{"compound": "4H-SiC", "system": "C-site N neighboring a H interstitial, on the quasi-cubic site of C, net spin 1 μB at charge +1 and 0 μB at charge 0", "method": "r²SCAN + one-dimensional multiphonon theory with HSE06 coupling", "remark": "one charge is never the lowest (negative U); the carrier changes its orbital on the way; other routes probably dominate; such values missed their lab check badly, and real capture can be far faster", "direct multiphonon capture cross-section at 300 K (electron capture at charge +1) [cm²]": 2.5e-21}
{"compound": "monoclinic HfO2", "system": "Hf-site Re, net spin 3 μB at charge 0 and 2 μB at charge -1", "method": "HISS + one-dimensional multiphonon theory with HSE06 coupling", "remark": "such values missed their lab check badly, and real capture can be far faster", "direct multiphonon capture cross-section at 300 K (electron capture at charge 0) [cm²]": 1.5e-15}
{"compound": "monoclinic InGaZnO4", "space_group": "P2/m", "system": "Ga-site Al neighboring an O vacancy, with its cations ordered, on the O site with 2 Ga + 2 Zn neighbours at a mean 1.99 Å, net spin 1 μB at charge +1 and 0 μB at charge 0, in a metastable form at charge +1", "method": "DD-r²SCAN + one-dimensional multiphonon theory with HSE06 coupling", "remark": "one charge is never the lowest (negative U); the pair isn't bound at some charges; from an extrapolated curve; near or past the s-wave limit, so it only shows fast capture; such values missed their lab check badly, and real capture can be far faster", "direct multiphonon capture cross-section at 300 K (electron capture at charge +1) [cm²]": 4.1e-12}
{"compound": "wurtzite GaN", "space_group": "P6_3mc", "system": "Rh interstitial, net spin 2 μB at charge +1 and 1 μB at charge 0", "method": "HSE06 + one-dimensional multiphonon theory", "remark": "one vibration describes it poorly; other routes probably dominate; such values missed their lab check badly, and real capture can be far faster", "direct multiphonon capture cross-section at 300 K (electron capture at charge +1) [cm²]": 5.4e-16, "direct multiphonon capture cross-section at 150 K (electron capture at charge +1) [cm²]": 1.9e-18, "direct multiphonon capture cross-section at 450 K (electron capture at charge +1) [cm²]": 3.4e-15, "direct multiphonon capture coefficient at 300 K (electron capture at charge +1) [cm³/s]": 1.4e-08, "activation energy of the capture cross-section near 300 K (electron capture at charge +1) [eV]": 0.15}